Calculated properties

According to HSE06, TiWCu (space group I4mm) (remark: without LO-TO splitting) has a top optical phonon of 260 cm-1. At the PET-OMat-S (machine-learned potential) level, Sn4Se3Te (space group R-3m, rhombohedral) (+1.5% (0001) biaxial strain) (remark: without LO-TO splitting) shows a top optical phonon of 146 cm-1. According to SevenNet-l3i5 (machine-learned potential), SrHfF6 (space group Fm-3m) (remark: without LO-TO splitting) has a top optical phonon of 621 cm-1. According to PBEsol, Ba2AlNbO6 (space group Fm-3m) (at 1.5 GPa) (remark: without LO-TO splitting) has a top optical phonon of 769 cm-1. At the r²SCAN level, ZrCu2As2 (space group P-3m1, trigonal) (remark: without LO-TO splitting) shows a top optical phonon of 231 cm-1. According to PET-MAD-S 1.6+D3(BJ) (machine-learned potential), PbPdF6 (space group R-3, rhombohedral) (-1% (0001) biaxial strain) (remark: without LO-TO splitting) has a top optical phonon of 564 cm-1. According to MACE-MPA-0 (machine-learned potential), Zn4AgAu3 (space group R-3m, rhombohedral) (external pressure of 5 GPa) (remark: without LO-TO splitting) has a top optical phonon of 161 cm-1. At the PBEsol+D4 level, BrCl (space group Cmcm, orthorhombic) (ε_biax = +1% in the (100) plane, all other strains zero) (remark: doubtful: it relaxed to a cell whose proportions differ from the given one's by over 8%; without LO-TO splitting) shows a top optical phonon of 283 cm-1. At the r²SCAN level, TlHgRhI6 (space group P312) (remark: without LO-TO splitting) shows a top optical phonon of 193 cm-1. At the PBEsol level, Pt3Au6ZnHg2 (space group Cmm2) (-2% biaxial strain in the (100) plane) (remark: without LO-TO splitting) shows a top optical phonon of 169 cm-1. At the r²SCAN level, CaFeCoP2 (space group I-4m2) (remark: doubtful: it relaxed to a cell whose proportions differ from the given one's by over 8%; without LO-TO splitting) shows a top optical phonon of 415 cm-1. According to r²SCAN, CuAu2In4 (space group R-3m) (remark: without LO-TO splitting) has a top optical phonon of 211 cm-1. According to r²SCAN+D3(BJ), AlInZn3S6 (space group R3m, rhombohedral) (remark: without LO-TO splitting) has a top optical phonon of 429 cm-1. At the PBEsol level, Ag2RhSc (space group I4/mmm, tetragonal) (remark: without LO-TO splitting) shows a top optical phonon of 232 cm-1. At the r²SCAN level, TiMo3Si2C6 (space group P3m1) (+1.5% uniaxial strain along [0001]) (remark: without LO-TO splitting) shows a top optical phonon of 748 cm-1. According to r²SCAN, GeSn3O8 (space group Pmmm, orthorhombic) (remark: without LO-TO splitting) has a top optical phonon of 825 cm-1. At the r²SCAN level, AgNaF6 (space group R-3, rhombohedral) (+1% axial strain in the [1-100] direction) (remark: without LO-TO splitting) shows a top optical phonon of 636 cm-1. At the HSE06 level, CuAg (space group Pm-3m, cubic) (remark: without LO-TO splitting) shows a top optical phonon of 179 cm-1. According to r²SCAN, TiSrN2 (space group P4/nmm, tetragonal) (remark: without LO-TO splitting) has a top optical phonon of 827 cm-1. At the LDA level, InSc3O (space group Pm-3m, cubic) (remark: without LO-TO splitting) shows a top optical phonon of 492 cm-1. According to CHGNet 0.3.0 (machine-learned potential), Au5Ti (space group Cmmm, orthorhombic) (external pressure of 10 GPa) (remark: without LO-TO splitting) has a top optical phonon of 176 cm-1. According to PET-OMAD-S (machine-learned potential), La4Se3S (space group Pm-3m, cubic) (remark: without LO-TO splitting) has a top optical phonon of 199 cm-1. At the HSE06 level, ZrYP2 (space group R-3m, rhombohedral) (remark: without LO-TO splitting) shows a top optical phonon of 350 cm-1. At the PET-OMat-S (machine-learned potential) level, BiIn2Se (space group R-3m, rhombohedral) (with the lattice vectors of In2BiTe) (remark: without LO-TO splitting) shows a top optical phonon of 96 cm-1. According to HSE06, SrAg5 (space group F-43m) (on the lattice of CaAg5) (remark: without LO-TO splitting) has a top optical phonon of 224 cm-1. According to HSE06, WS (space group I4_1md, tetragonal) (with the lattice vectors of NbS) (remark: without LO-TO splitting) has a top optical phonon of 366 cm-1. According to PBEsol, CdCo3O4 (space group R-3m) (remark: not the ground state; without LO-TO splitting) has a top optical phonon of 422 cm-1. At the PET-OMat-S (machine-learned potential) level, Ba3PCl3 (space group Pm-3m, cubic) (remark: without LO-TO splitting) shows a top optical phonon of 163 cm-1. At the SevenNet-0 (machine-learned potential) level, InZnHf4N2 (space group P-6m2, hexagonal) (remark: without LO-TO splitting) shows a top optical phonon of 444 cm-1. At the r²SCAN+D3(BJ) level, Hf2ZrSe2Te4 (space group P3m1) (-0.8% uniaxial strain along [11-20]) (remark: without LO-TO splitting) shows a top optical phonon of 240 cm-1. According to LDA, D022 VNi3 (space group I4/mmm) (remark: without LO-TO splitting) has a top optical phonon of 287 cm-1. At the r²SCAN level, NbMo2C (space group Cmcm) (remark: without LO-TO splitting) shows a top optical phonon of 497 cm-1.